Calculated properties

Q: What does rVV10 give for CSe2 in P42/mnm, tetragonal (at a pressure of 1 GPa)?
A: The calculated smallest direct gap is 1.738 eV.

Q: What does r²SCAN give for ordered In0.5Ga0.5Se in P42/m, tetragonal?
A: The calculated smallest direct gap is 1.906 eV.

Task: estimate the r2SCANh result for Y2ZnPtO6 in C2/m, monoclinic.
Answer: calculated smallest direct gap 3.236 eV

Task: estimate the LDA result for Al3Ga2P2As3 in Cm, monoclinic.
Answer: calculated smallest direct gap 1.582 eV

Task: estimate the PBEsol result for NaLi2AcSb2 in P-3m1.
Answer: calculated smallest direct gap 0.860 eV

Q: What does HISS+SOC give for CsRbPtC2 in P3m1?
A: The calculated smallest direct gap is 1.891 eV, the Hill shear modulus is 16.19 GPa, the Young's modulus (Voigt–Reuss–Hill average) is 42.47 GPa, the C11 is 36.47 GPa, the C12 is 18.92 GPa and the C13 is 8.99 GPa.

Task: estimate the TASK result for PtS2Cl6 in P-1, triclinic (at a pressure of 4 GPa).
Answer: calculated smallest direct gap 2.282 eV

Q: What does rSCAN give for AuGaSe2 in P42/m?
A: The calculated smallest direct gap is 2.932 eV.